Computed values

| Crystal | Symmetry | Theory | V_zz at the As nucleus [×10²¹ V/m²] | η of the EFG at As | As quadrupolar coupling constant C_Q (absolute value) [MHz] | Highest ν_NQR(As) [MHz] | V_zz at the O nucleus [×10²¹ V/m²] | η of the EFG at O |
|---|---|---|---|---|---|---|---|---|
| Pa2AsON | P3m1, no. 156 | r2SCAN | 1.04 | 0.00 | 7.82 | 3.91 | -0.25 | 0.00 |